Calculated properties

According to DFT (r2SCAN), NiGaGe in P4/nmm has an average volume per atom of 14.5 Å3/atom.
At the MACE-MPA-0 (machine-learned potential) level, Hf₂ZrN in Cmmm (+1.2% [010] uniaxial strain) shows an elastic strain energy of 1.442 meV atom⁻¹ and a uniaxial stress (+ tensile, − compressive) of 2.184 GPa.
According to r2SCAN+rVV10, Pb₄ZnS₅ in I4̄m2 has a ΔH_f of -0.50 eV per atom.
According to r2SCAN+SOC, Ta₃P₅ in Cmcm has a calculated VBM–CBM gap of 0.00 eV.
According to hybrid DFT (HSE06), TaWRu in Amm2 has a near-Fermi-level density of states (DOS, window half-width ≈ 0.2 eV) of 0.607 states/eV per atom.
According to PET-OMat-S (machine-learned potential), MoWGe₄ in Cmmm (at 6 GPa) has a lowest zone-center optical phonon frequency (negative if imaginary) of 126.2 cm⁻¹.
According to DFT (PBEsol), Ta3Mo5 in Amm2 has a compression modulus of 254 GPa.
At the r2SCAN+D3(BJ)-ATM level, Cs₃Bi₃Te₂SSe₃ in Cm (remark: doubtful: it includes the strain energy of another functional's geometry) shows a ΔH_f of -0.85 eV per atom.